amorphous In-Ga-Zn oxide (In:Ga:Zn = 1:3:6), O atom (bonded to 1 Ga and 3 Zn; 3.13 Å from the defect) at an O vacancy holding one H (charge -1; as H on metal; the missing O was bonded to 1 Ga and 3 Zn; nearest metals Ga at 1.8 Å, Zn at 1.9 Å, Zn at 2.2 Å, Zn at 2.6 Å and Zn at 3.3 Å) by LAK on r2SCAN geometries (remark: such values missed their lab check; a learned potential made the glass; metals trap two of the electrons, and in HSE06 such forms are almost never as stable as charge +1) -> C_Q(¹⁷O) 3.43 MHz
a-InGaZnO₄ (cooling rate 3 K/ps), O atom (bonded to 1 In, 1 Ga and 1 Zn at 1.83 to 2.08 Å), defect-free, melt-quenched sample 2 by LAK on r2SCAN geometries (remark: such values missed their lab check; a learned potential made the glass) -> C_Q(¹⁷O) 4.26 MHz
amorphous phase of In-Ga-Zn-O with 1:1:2 cation stoichiometry, O atom (bonded to 1 In and 2 Zn at 1.89 to 2.03 Å), defect-free, melt-quenched sample 5 by r2SCAN (remark: such values missed their lab check; a learned potential made the glass) -> C_Q(¹⁷O) 4.42 MHz, EFG asymmetry parameter η 0.30
a-GaZnO (Ga:Zn = 2:1), O atom (bonded to 2 Ga and 1 Zn; 2.68 Å from the defect) at an O vacancy (charge +2; the missing O was bonded to 3 Ga; nearest metals Ga at 2.4 Å, Ga at 2.5 Å, Ga at 2.6 Å, Ga at 2.8 Å and Zn at 3.0 Å) by HSE06 on r2SCAN geometries (remark: such values missed their lab check; a learned potential made the glass; includes a lasting rearrangement of the glass) -> C_Q(¹⁷O) 5.74 MHz
amorphous phase of In-Ga-Zn-O with 5:1:3 cation stoichiometry, O atom (of a hydroxyl; neighbours Zn at 2.03 Å (which has 4 O), Zn at 2.08 Å (4 O), In at 2.28 Å (6 O); H at 0.996 Å; 1.0 Å from the defect) at interstitial H (charge +1; as a hydroxyl; nearest metals Zn at 2.3 Å, Zn at 2.6 Å, In at 2.6 Å, In at 2.6 Å and Ga at 2.8 Å) by HSE06 on r2SCAN geometries (remark: such values missed their lab check; a learned potential made the glass) -> C_Q(¹⁷O) -4.15 MHz, EFG asymmetry parameter η 0.42
a-InZnO (In:Zn = 1:1), O atom (bonded to 4 Zn; 3.34 Å from the defect) at an O vacancy (charge 0; the missing O was bonded to 1 In and 3 Zn; nearest metals In at 1.5 Å, Zn at 1.7 Å, Zn at 2.4 Å, Zn at 2.4 Å and In at 3.4 Å) by r2SCAN (remark: such values missed their lab check; a learned potential made the glass) -> C_Q(¹⁷O) 2.63 MHz, EFG asymmetry parameter η 0.07
amorphous phase of In-Ga-Zn-O with 4:2:3 cation stoichiometry, O atom (bonded to 1 In, 1 Ga and 2 Zn; 2.99 Å from the defect) at an O vacancy (charge +2; the missing O was bonded to 1 In, 1 Ga and 1 Zn; nearest metals Zn at 2.1 Å, Ga at 2.4 Å, In at 2.5 Å, In at 3.0 Å and Zn at 3.0 Å) by HSE06 on r2SCAN geometries (remark: such values missed their lab check; a learned potential made the glass) -> C_Q(¹⁷O) -2.61 MHz
amorphous phase of In-Ga-Zn-O with 4:1:1 cation stoichiometry, O atom (bonded to 2 In and 1 Ga at 1.82 to 2.30 Å), defect-free, melt-quenched sample 3 by r2SCAN with semicore states (remark: such values missed their lab check; a learned potential made the glass) -> C_Q(¹⁷O) 4.57 MHz
a-InGaO (In:Ga = 3:1), O atom (bonded to 1 In and 2 Ga; 2.99 Å from the defect) at an O vacancy (charge 0; the missing O was bonded to 4 In; nearest metals In at 1.8 Å, In at 2.2 Å, In at 2.3 Å, In at 2.4 Å and Ga at 3.6 Å) by HSE06 on r2SCAN geometries (remark: such values missed their lab check; a learned potential made the glass) -> C_Q(¹⁷O) 6.26 MHz
a-GaZnO (Ga:Zn = 1:5), O atom (bonded to 1 Ga and 2 Zn; 3.36 Å from the defect) at an O vacancy holding one H (charge -1; as H on metal; the missing O was bonded to 4 Zn; nearest metals Zn at 1.4 Å, Zn at 1.6 Å, Zn at 1.8 Å, Zn at 2.2 Å and Zn at 3.6 Å) by LAK on r2SCAN geometries (remark: such values missed their lab check; a learned potential made the glass; metals trap two of the electrons, and in HSE06 such forms are almost never as stable as charge +1) -> C_Q(¹⁷O) 4.30 MHz
amorphous Ga2O3, O atom (bonded to 3 Ga; 2.96 Å from the defect) at an O vacancy (charge +2; the missing O was bonded to 3 Ga; nearest metals Ga at 2.0 Å, Ga at 2.1 Å, Ga at 2.7 Å, Ga at 3.0 Å and Ga at 3.0 Å) by LAK on r2SCAN geometries (remark: such values missed their lab check; a learned potential made the glass) -> C_Q(¹⁷O) 6.25 MHz
amorphous phase of In-Ga-Zn-O with 1:3:2 cation stoichiometry, O atom (bonded to 2 In and 2 Zn; 3.72 Å from the defect) at interstitial H (charge -1; as a hydroxyl; nearest metals Zn at 2.5 Å, In at 2.7 Å, Ga at 2.8 Å, In at 2.8 Å and In at 3.0 Å) by LAK on r2SCAN geometries (remark: such values missed their lab check; a learned potential made the glass; metals trap two of the electrons, and in HSE06 such forms are almost never as stable as charge +1; includes a lasting rearrangement of the glass) -> C_Q(¹⁷O) 2.38 MHz
In₂O₃ in the amorphous state, O atom (bonded to 4 In at 2.08 to 2.18 Å), defect-free, melt-quenched sample 1 by HSE06 on r2SCAN geometries (remark: such values missed their lab check; a learned potential made the glass) -> C_Q(¹⁷O) -2.14 MHz
a-InZnO (In:Zn = 1:3), O atom (bonded to 2 In and 2 Zn; 3.22 Å from the defect) at an O vacancy holding one H (charge +1; as H on metal; the missing O was bonded to 1 In and 3 Zn; nearest metals Zn at 1.9 Å, In at 2.1 Å, Zn at 2.3 Å, Zn at 2.8 Å and Zn at 3.2 Å) by LAK on r2SCAN geometries (remark: such values missed their lab check; a learned potential made the glass) -> C_Q(¹⁷O) -2.67 MHz
amorphous phase of In-Ga-Zn-O with 1:1:4 cation stoichiometry, O atom (bonded to 1 In and 3 Zn; 3.47 Å from the defect) at an O vacancy holding one H (charge -1; as H on metal; the missing O was bonded to 1 In and 3 Zn; nearest metals Ga at 1.5 Å, In at 1.8 Å, Zn at 2.5 Å, Zn at 2.6 Å and Zn at 3.3 Å) by HSE06 on r2SCAN geometries (remark: such values missed their lab check; a learned potential made the glass; metals trap two of the electrons, and in HSE06 such forms are almost never as stable as charge +1) -> C_Q(¹⁷O) -1.95 MHz
amorphous phase of In-Ga-Zn-O with 2:1:1 cation stoichiometry, O atom (bonded to 1 In, 2 Ga and 1 Zn at 1.91 to 2.31 Å), defect-free, melt-quenched sample 1 by LAK on r2SCAN geometries (remark: such values missed their lab check; a learned potential made the glass) -> C_Q(¹⁷O) 2.36 MHz
amorphous phase of In-Ga-Zn-O with 1:4:1 cation stoichiometry, O atom (bonded to 2 In and 2 Ga at 1.89 to 2.25 Å), defect-free, melt-quenched sample 2 by r2SCAN with semicore states (remark: such values missed their lab check; a learned potential made the glass) -> C_Q(¹⁷O) 1.69 MHz
a-GaZnO (Ga:Zn = 1:1), O atom (bonded to 1 Ga and 3 Zn; to 1 Ga and 2 Zn without the defect; 3.02 Å from the defect) at an O vacancy (charge 0; the missing O was bonded to 3 Ga; nearest metals Ga at 1.5 Å, Ga at 1.7 Å, Ga at 2.7 Å, Zn at 3.1 Å and Zn at 3.2 Å) by HSE06 on r2SCAN geometries (remark: such values missed their lab check; a learned potential made the glass) -> C_Q(¹⁷O) -2.67 MHz
amorphous phase of In-Ga-Zn-O with 2:3:1 cation stoichiometry, O atom (bonded to 3 In at 2.03 to 2.12 Å), defect-free, melt-quenched sample 2 by r2SCAN with semicore states (remark: such values missed their lab check; a learned potential made the glass) -> C_Q(¹⁷O) 4.98 MHz
amorphous In-Ga-Zn oxide (In:Ga:Zn = 10:1:1), O atom (bonded to 4 In; 3.68 Å from the defect) at interstitial H (charge -1; as a hydroxyl; nearest metals In at 2.6 Å, Ga at 2.7 Å, In at 2.7 Å, In at 2.7 Å and In at 2.8 Å) by HSE06 on r2SCAN geometries (remark: such values missed their lab check; a learned potential made the glass; it may ionize in a larger cell; metals trap two of the electrons, and in HSE06 such forms are almost never as stable as charge +1) -> C_Q(¹⁷O) 2.14 MHz
a-InGaO (In:Ga = 1:2), O atom (bonded to 3 In and 1 Ga; 3.40 Å from the defect) at interstitial H (charge +1; as a hydroxyl; nearest metals Ga at 2.3 Å, In at 2.5 Å, Ga at 2.7 Å, Ga at 2.8 Å and In at 3.1 Å) by r2SCAN (remark: such values missed their lab check; a learned potential made the glass) -> C_Q(¹⁷O) 1.37 MHz, EFG asymmetry parameter η 0.21
amorphous phase of In-Ga-Zn-O with 3:1:1 cation stoichiometry, O atom (bonded to 1 In, 1 Ga and 2 Zn at 1.91 to 2.32 Å), defect-free, melt-quenched sample 2 by r2SCAN (remark: such values missed their lab check; a learned potential made the glass) -> C_Q(¹⁷O) -2.92 MHz, EFG asymmetry parameter η 0.84